We ran PBEsol on HSE06 geometries on In on Al's site in α-Al2O3 (R-3c) (charge +1, spin 1/2, about C1 symmetry, nucleus: Al with 6 O at 1.85 to 1.97 Å, 3.23 Å from the atom with the most spin) and found that its e²qQ/h of ²⁷Al is -2.02 MHz and its integrated spin magnetization in the atom's Voronoi volume is -0.001 electrons.
When the C-H pair (C_N–Hᵢ) in 2H-AlN (charge +1, spin 1/2, about Cs symmetry, nucleus: Al with 3 N at 1.84 to 1.85 Å and 1 C at 2.22 Å, 2.22 Å from the atom with the most spin) is calculated with PBEsol on HSE06 geometries, the e²qQ/h of ²⁷Al is 18.7 MHz and the integrated spin magnetization in the atom's Voronoi volume is 0.043 electrons.